First-principles data

| Formula | Case | Theory | Remark | Result |
|---|---|---|---|---|
| anatase-phase TiO2 with 2 Al substituted for Ti and 1 O atom removed in a cell of 8 formula units | lowest arrangement found, (101) film at 0% biaxial strain, space group P-1 | r2SCAN+rVV10 | not checked against measurements; the anatase cell is partly reconstructed; for one orientation of the dopants | avg. bond distance for Al 1.819 Å; shortest Al bond length 1.778 Å; CN_eff(Al) 4.8; maximum displacement of aluminum atoms from their ideal sites 0.30 Å; avg. bond distance for Ti 1.931 Å; shortest Ti bond length 1.778 Å |
| the 180° domain wall on (10-10) in wurtzite Al0.500Ga0.500N | the zigzag inversion boundary IDB*, one random arrangement of 216 sites | r2SCAN+rVV10 | - | l_av(Al), domain interior 1.892 Å; l_av(Ga), domain interior 1.943 Å; Al mean bond length (domain wall) 1.886 Å; Ga mean bond length (domain wall) 1.937 Å |
| rutile TiO2 supercell (24 formula units) containing 1 oxygen vacancy and 2 Al substituting for Ti | lowest arrangement found, stress-free, space group Amm2 | r2SCAN+rVV10 | not checked against measurements | avg. bond distance for Al 1.912 Å; shortest Al bond length 1.869 Å; CN_eff(Al) 6; maximum displacement of aluminum atoms from their ideal sites 0.05 Å; avg. bond distance for Ti 1.941 Å; shortest Ti bond length 1.751 Å |
| the 180° domain wall on (11-20) in wurtzite AlN | the armchair inversion boundary, at +1% biaxial strain across the polar axis | r2SCAN+rVV10 | - | l_av(Al), domain interior 1.899 Å; Al mean bond length (domain wall) 1.893 Å; d_mean(Al) at the domain-wall-motion transition state 1.904 Å |
| 180° domain wall on the (11-20) plane in wurtzite Al0.750Y0.250N | armchair IDB, one random alloy configuration, 240 sites | r2SCAN+rVV10 | - | l_av(Al), domain interior 1.926 Å; l_av(Y), domain interior 2.230 Å; Al mean bond length (domain wall) 1.921 Å; Y mean bond length (domain wall) 2.248 Å |
| perovskite-type SrTiO3 co-doped on the Ti sublattice with 1 Al and 1 Ta per 8 formula units | min-energy config. found, stress = 0, SG Pm | r2SCAN+rVV10 | not checked against measurements | avg. bond distance for Al 1.934 Å; shortest Al bond length 1.932 Å; CN_eff(Al) 6; maximum displacement of aluminum atoms from their ideal sites 0.02 Å; maximum displacement of oxygen atoms from their ideal sites 0.28 Å |
| the 180° domain wall on (10-10) in wurtzite Al0.833Mg0.083Zr0.083N | the zigzag inversion boundary IDB*, one random arrangement of 216 sites | r2SCAN+rVV10 | - | l_av(Al), domain interior 1.900 Å; l_av(Mg), domain interior 2.054 Å; l_av(Zr), domain interior 2.053 Å; Al mean bond length (domain wall) 1.895 Å; Mg mean bond length (domain wall) 2.064 Å; Zr mean bond length (domain wall) 2.083 Å |
| rutile TiO2 with 2 Al for Ti and 1 O vacancy in 16 formula units | lowest arrangement found, (110) film strained 50% of the way to the lattice of SnO2, space group Cm | r2SCAN+rVV10 | not checked against measurements; the rutile cell can't hold a distortion that may lower it; for one orientation of the dopants | avg. bond distance for Al 1.932 Å; shortest Al bond length 1.889 Å; CN_eff(Al) 5.9; maximum displacement of aluminum atoms from their ideal sites 0.08 Å; avg. bond distance for Ti 1.943 Å; shortest Ti bond length 1.762 Å |
| 180° domain wall on the (11-20) plane in wurtzite Al0.542Sc0.458N | armchair IDB, one random alloy configuration, 240 sites | r2SCAN+rVV10 | - | l_av(Al), domain interior 1.918 Å; l_av(Sc), domain interior 2.108 Å; Al mean bond length (domain wall) 1.916 Å; Sc mean bond length (domain wall) 2.117 Å |
| rutile cell of 8 TiO2 formula units with 1 Ti replaced with Al and 1 H inserted interstitially | film orientation: (110), biaxial strain: +2%, space group: P1, configuration: lowest in energy found | r2SCAN+rVV10 | not checked against measurements | avg. bond distance for Al 1.935 Å; shortest Al bond length 1.898 Å; CN_eff(Al) 5.9; maximum displacement of aluminum atoms from their ideal sites 0.04 Å; avg. bond distance for Ti 1.951 Å; shortest Ti bond length 1.828 Å |
| perovskite-type CaTiO3 in which yttrium replaces 1 of the calcium atoms and aluminum replaces 1 of the titanium atoms in 8 formula units | single stress-free SQS cell, P1 | r2SCAN+rVV10 | not checked against measurements | avg. bond distance for Al 1.923 Å; shortest Al bond length 1.911 Å; CN_eff(Al) 6; maximum displacement of aluminum atoms from their ideal sites 0.03 Å; maximum displacement of oxygen atoms from their ideal sites 0.54 Å |
| rutile TiO2 supercell (16 formula units) containing 1 oxygen vacancy and 2 Al substituting for Ti | lowest arrangement found, (110) film at 0% biaxial strain, space group Fmm2 | r2SCAN+rVV10 | not checked against measurements; for one orientation of the dopants | avg. bond distance for Al 1.901 Å; shortest Al bond length 1.865 Å; CN_eff(Al) 5.9; maximum displacement of aluminum atoms from their ideal sites 0.07 Å; avg. bond distance for Ti 1.936 Å; shortest Ti bond length 1.752 Å |
| 180° domain wall on the (10-10) plane in wurtzite Al0.954La0.046N | inversion boundary IDB* with zigzag structure, one sample of random alloy disorder on 216 sites | r2SCAN+rVV10 | - | l_av(Al), domain interior 1.899 Å; l_av(La), domain interior 2.297 Å; Al mean bond length (domain wall) 1.894 Å; La mean bond length (domain wall) 2.372 Å |
| 180° domain wall on the (10-10) plane in wurtzite Al0.833Lu0.167N | inversion boundary IDB* with zigzag structure, one sample of random alloy disorder on 216 sites | r2SCAN+rVV10 | - | l_av(Al), domain interior 1.907 Å; l_av(Lu), domain interior 2.154 Å; Al mean bond length (domain wall) 1.901 Å; Lu mean bond length (domain wall) 2.195 Å |
| rutile TiO2 with 1 Al for Ti and 1 F for O in 8 formula units | lowest arrangement found, stress-free, space group Cm | r2SCAN+rVV10 | not checked against measurements | avg. bond distance for Al 1.902 Å; shortest Al bond length 1.882 Å; CN_eff(Al) 6; maximum displacement of aluminum atoms from their ideal sites 0.03 Å; avg. bond distance for Ti 1.940 Å; shortest Ti bond length 1.793 Å |
| the 180° domain wall on (11-20) in wurtzite Al0.750Mg0.125Hf0.125N | the armchair inversion boundary, one random arrangement of 240 sites | r2SCAN+rVV10 | - | l_av(Al), domain interior 1.906 Å; l_av(Mg), domain interior 2.051 Å; l_av(Hf), domain interior 2.034 Å; Al mean bond length (domain wall) 1.902 Å; Mg mean bond length (domain wall) 2.037 Å; Hf mean bond length (domain wall) 2.033 Å |
| 180° domain wall on the (10-10) plane in wurtzite Al0.833B0.167N | inversion boundary IDB* with zigzag structure, one sample of random alloy disorder on 216 sites | r2SCAN+rVV10 | - | l_av(Al), domain interior 1.880 Å; l_av(B), domain interior 1.648 Å; Al mean bond length (domain wall) 1.873 Å; B mean bond length (domain wall) 1.645 Å |
| 180° domain wall on the (10-10) plane in wurtzite Al0.667Mg0.167Hf0.167N | inversion boundary IDB* with zigzag structure, one sample of random alloy disorder on 216 sites | r2SCAN+rVV10 | - | l_av(Al), domain interior 1.908 Å; l_av(Mg), domain interior 2.063 Å; l_av(Hf), domain interior 2.052 Å; Al mean bond length (domain wall) 1.904 Å; Mg mean bond length (domain wall) 2.070 Å; Hf mean bond length (domain wall) 2.056 Å |
| 180° domain wall on the (11-20) plane in wurtzite Al0.500Mg0.250Hf0.250N | armchair IDB, one random alloy configuration, 240 sites | r2SCAN+rVV10 | - | l_av(Al), domain interior 1.916 Å; l_av(Mg), domain interior 2.071 Å; l_av(Hf), domain interior 2.071 Å; Al mean bond length (domain wall) 1.918 Å; Mg mean bond length (domain wall) 2.082 Å; Hf mean bond length (domain wall) 2.075 Å |
| 180° domain wall on the (10-10) plane in wurtzite Al0.667Sc0.167Ga0.167N | inversion boundary IDB* with zigzag structure, one sample of random alloy disorder on 216 sites | r2SCAN+rVV10 | - | l_av(Al), domain interior 1.901 Å; l_av(Sc), domain interior 2.060 Å; l_av(Ga), domain interior 1.956 Å; Al mean bond length (domain wall) 1.895 Å; Sc mean bond length (domain wall) 2.065 Å; Ga mean bond length (domain wall) 1.949 Å |
| perovskite SrTiO3 with 2 Y for Sr and 2 Al for Ti in 8 formula units | one quasi-random cell, stress-free, space group P1 | r2SCAN+rVV10 | not checked against measurements | avg. bond distance for Al 1.921 Å; shortest Al bond length 1.904 Å; CN_eff(Al) 6; maximum displacement of aluminum atoms from their ideal sites 0.05 Å; maximum displacement of oxygen atoms from their ideal sites 0.53 Å |
| 180° domain wall on the (11-20) plane in wurtzite Al0.500Mg0.250Zr0.250N | armchair IDB, one random alloy configuration, 240 sites | r2SCAN+rVV10 | - | l_av(Al), domain interior 1.917 Å; l_av(Mg), domain interior 2.076 Å; l_av(Zr), domain interior 2.101 Å; Al mean bond length (domain wall) 1.913 Å; Mg mean bond length (domain wall) 2.090 Å; Zr mean bond length (domain wall) 2.099 Å |
| 180° domain wall on the (10-10) plane in wurtzite Al0.926Ca0.037Hf0.037N | inversion boundary IDB* with zigzag structure, one sample of random alloy disorder on 216 sites | r2SCAN+rVV10 | - | l_av(Al), domain interior 1.898 Å; l_av(Ca), domain interior 2.217 Å; l_av(Hf), domain interior 2.032 Å; Al mean bond length (domain wall) 1.892 Å; Ca mean bond length (domain wall) 2.237 Å; Hf mean bond length (domain wall) 2.030 Å |
| 180° domain wall on the (10-10) plane in wurtzite Al0.917Gd0.083N | inversion boundary IDB* with zigzag structure, one sample of random alloy disorder on 216 sites | r2SCAN+rVV10 | - | l_av(Al), domain interior 1.903 Å; l_av(Gd), domain interior 2.212 Å; Al mean bond length (domain wall) 1.897 Å; Gd mean bond length (domain wall) 2.275 Å |